Computed values

Formula & Case & Method & Remark & Result \\
\hline
C54 TiSi2(001)/3C-SiC(111) (Si-terminated) coincidence interface with Mo at a substitutional Ti site & substituting for Ti 3.4 Å from the interface plane, one solute atom per 0.59 nm², matched at 3:7 surface cells, rotated by 10.7°, SiC strained by 1.6% and 1%, with a the shortest axis and c the longest & r2SCAN & not checked against measurements; an idealized interface, with no sites tried inside the SiC & energy change on moving the solute from a substitutional site in bulk TiSi2 to the segregation site 0.07 eV \\
Si→B substitution at the coincident-site-lattice interface of C54 TiSi2(001) and TiN(111) with N termination & one solute atom per 1.38 nm², matched at 7:19 surface cells, rotated by 4.2°, TiN strained by -3.1% and -3.6%, with a the shortest axis and c the longest & RPBE & not checked against measurements; an idealized interface, with no sites tried inside the TiN; the solute relaxes over 1 Å off that site & segregation energy at the most stable site, relative to a substitutional site in bulk TiSi2 (negative = favorable segregation) -1.64 eV \\
substitutional Al on a Si site at the C54 TiSi2(001)/bcc Ta(110) coincidence interface & one solute atom per 1.18 nm², matched at 6:15 surface cells, rotated by 10.7°, Ta strained by 1.6% and 0.2%, with a the shortest axis and c the longest & RPBE & not checked against measurements; an idealized interface, with no sites tried inside the Ta & segregation energy at the most stable site, relative to a substitutional site in bulk TiSi2 (negative = favorable segregation) -0.63 eV \\
substitutional Mn on a Ti site at the C54 TiSi2(001)/bilayer graphene coincidence interface & one solute atom per 0.59 nm², matched at 1:4 surface cells, rotated by 0.1°, graphene strained by -2.8% and -3.4%, with a the shortest axis and c the longest & r²SCAN+rVV10 & not checked against measurements; an idealized interface, with no sites tried inside the graphene & segregation energy at the most stable site, relative to a substitutional site in bulk TiSi2 (negative = favorable segregation) -0.62 eV \\